When a substitutional Cd impurity at the Hf site in monoclinic hafnium(IV) oxide (P21/c) (charge -1, spin 1/2, about C1 symmetry, nucleus: Hf with 7 O at 2.04 to 2.25 Å, 2.13 Å from the atom with the most spin) is calculated with hybrid DFT (HSE06) (remark: this charge is never the stable one; the isotropic part lacks core polarization), the principal ¹⁷⁷Hf hyperfine value (smallest in size) is -16.4 MHz, the principal ¹⁷⁷Hf hyperfine value (middle in size) is -16.8 MHz and the principal ¹⁷⁷Hf hyperfine value (largest in size) is -18.9 MHz.